Crystal & Space group & Case & Theory & Electron affinity [eV] \\
\hline
NbYO4 (001) & #13 & 7.9 Å thick film & DFT (PBEsol) & 3.65 \\
SnSiO4 & Pmn21 & (100) surface, 5.9 Å film & TPSS & 5.96 \\
Ga2AlNP2 & - & (010) film, about 7 Å thick (on the ordered crystal's own axes) & PBE+D3(BJ) & 3.79 \\
Ga2O3 & - & (100)-oriented film, thickness ≈ 12 Å & DFT (PBEsol) & 4.88 \\